crystal  space group  case  theory  remark  formation energy [eV]
Ti10VSb5  C2  neutral Ti vacancy (15-fold site), 32-atom cell, from the pure elements  r²SCAN  -  1.9
ScRu$_6$P$_4$  P$\bar{6}$m2, No. 187  Ru$_{\mathrm{P}}^{×}$ (6-fold site), 33-atom cell, from the pure elements  r²SCAN  -  3.7
BeZnTe$_2$  Cm, No. 8  V$_{\mathrm{Te}}^{×}$ (site 3 of 4), 32-atom cell, from the pure elements  TM  doubtful: it includes the strain energy of another functional's geometry  3.3
Nb4AsP3  Pm  neutral Nb vacancy (site 6 of 8), 32-atom cell, from the pure elements  AM05  doubtful: it includes the strain energy of another functional's geometry  4.6
Pd$_3$Sn$_2$S$_2$  I2$_1$3, No. 199  Sn$_{\mathrm{S}}^{×}$, 28-atom cell, from the pure elements  GGA-PBEsol  -  0.6
Sn$_5$Ge$_4$Si$_3$  Cm, No. 8  V$_{\mathrm{Ge}}^{×}$ (next to 2 Ge and 2 Si), 36-atom cell, from the pure elements  r²SCAN  -  0.3
ZrRh$_3$Zn$_2$  P$\bar{3}$m1, No. 164  Zn$_{\mathrm{Zr}}^{×}$, 36-atom cell, from the pure elements  HSE  doubtful: it includes the strain energy of another functional's geometry  1.7
Ga$_3$AlN$_3$P  P3m1, No. 156  Al$_{\mathrm{Ga}}^{×}$ (site 2 of 6), 48-atom cell, from the pure elements  r²SCAN  -  -0.9
LiH$_3$Se$_2$O$_6$  P1, No. 1  V$_{\mathrm{H}}^{×}$ (site 2 of 3), 72-atom cell, from the pure elements  PET-OMat-S (machine-learned potential)  -  2.0
Hf$_2$PtSe$_4$Te$_2$  -  Te$_{\mathrm{Se}}^{×}$ (site 2 of 4) in a sheet, 27-atom cell, from the pure elements  DFT-LDA  doubtful: it includes the strain energy of another functional's geometry  0.7
LaRu  P6$_3$/mmc, No. 194  C$_{\mathrm{i}}^{×}$, 32-atom cell, from the pure elements  GGA-PBEsol  doubtful  1.0
WMo$_8$Pt$_3$  P2/m, No. 10  V$_{\mathrm{Pt}}^{×}$ (next to 10 Mo and 2 W), 24-atom cell, from the pure elements  r²SCAN  -  4.2
HfTaPd$_6$  P6$_3$/mmc, No. 194  C$_{\mathrm{i}}^{×}$, 32-atom cell, from the pure elements  HSE  doubtful: it includes the strain energy of another functional's geometry  2.2
Pb$_2$Cd$_5$Te$_7$  P1, No. 1  V$_{\mathrm{Te}}^{×}$ (site 7 of 7), 28-atom cell, from the pure elements  DFT-LDA  doubtful: it includes the strain energy of another functional's geometry  2.2
SrMg$_2$Rh$_2$  P4/mbm, No. 127  V$_{\mathrm{Sr}}^{×}$, 30-atom cell, from the pure elements  GGA-PBEsol  -  1.2
ordered PbS$_{0.5}$Se$_{0.375}$Te$_{0.125}$  P$\bar{1}$, No. 2  V$_{\mathrm{S}}^{×}$ (site 2 of 2), 32-atom cell, from the pure elements  r2SCAN+rVV10+SOC  doubtful: it includes the strain energy of another functional's geometry  2.3
MgCu$_2$  P6$_3$/mmc, No. 194  V$_{\mathrm{Mg}}^{×}$, 36-atom cell, Cu-rich  DFT-LDA  doubtful: it includes the strain energy of another functional's geometry  2.2
CaMg$_2$AsSb  P3m1, No. 156  Ca$_{\mathrm{Mg}}^{×}$ (4-fold site), 45-atom cell, from the pure elements  DFT-LDA  doubtful: it includes the strain energy of another functional's geometry  -0.4
SrLa$_2$AlO  P4/mmm, No. 123  V$_{\mathrm{O}}^{×}$, 30-atom cell, from the pure elements  HSE  doubtful: it includes the strain energy of another functional's geometry  7.0
Sc$_4$SnN$_2$S  P$\bar{6}$m2, No. 187  V$_{\mathrm{N}}^{×}$, 32-atom cell, from the pure elements  DFT-LDA  doubtful: it includes the strain energy of another functional's geometry  5.4
Ca$_3$Ni$_4$Si$_4$  I$\bar{4}$3m, No. 217  V$_{\mathrm{Si}}^{×}$, 33-atom cell, from the pure elements  r²SCAN  -  1.5
Y$_5$Sc$_3$Sb$_8$  R$\bar{3}$m, No. 166  Sc$_{\mathrm{Y}}^{×}$ (site 2 of 3), 32-atom cell, from the pure elements  GGA-PBEsol  -  0.4
CrMnRuSb  F$\bar{4}$3m, No. 216  Mn$_{\mathrm{Sb}}^{×}$, 32-atom cell, from the pure elements  HSE  doubtful: it includes the strain energy of another functional's geometry  0.9
ordered TiCoCuGa$_{0.5}$Al$_{0.5}$  P$\bar{4}$m2, No. 115  Ga$_{\mathrm{Cu}}^{×}$, 32-atom cell, from the pure elements  PET-OMat-S (machine-learned potential)  -  0.0
Sc$_2$HfPd$_3$Ge$_3$  Amm2, No. 38  Ge$_{\mathrm{Sc}}^{×}$, 36-atom cell, from the pure elements  r2SCAN+SOC  doubtful: it includes the strain energy of another functional's geometry  3.6
Sc2HfSiO7  Cm  neutral O vacancy (site 2 of 5), 44-atom cell, from the pure elements  r²SCAN  -  6.8
YAu6Al  C2/m  neutral Al vacancy, 32-atom cell, from the pure elements  GGA-PBEsol  -  1.7
MoNi$_7$  P$\bar{6}$m2, No. 187  Mo$_{\mathrm{Ni}}^{×}$ (site 3 of 3), 24-atom cell, Mo-rich  r2SCAN+SOC  -  0.4
Mo$_2$Zn$_9$Al$_3$  P$\bar{3}$m1, No. 164  Al$_{\mathrm{Zn}}^{×}$ (next to 2 Al, 2 Mo and 6 Zn), 42-atom cell, from the pure elements  DFT-LDA  doubtful: it includes the strain energy of another functional's geometry  -0.1
Ca$_4$Sb$_2$S  I$\bar{4}$2d, No. 122  V$_{\mathrm{Ca}}^{×}$, 28-atom cell, from the pure elements  GGA-PBEsol  -  3.0
MgZn5S3Se3  Cm  neutral S vacancy (next to 4 Zn), 36-atom cell, from the pure elements  PET-OMat-S (machine-learned potential)  -  3.5
YInSnBr6  P312  neutral Sn interstitial, 27-atom cell, from the pure elements  r2SCAN+rVV10  -  1.4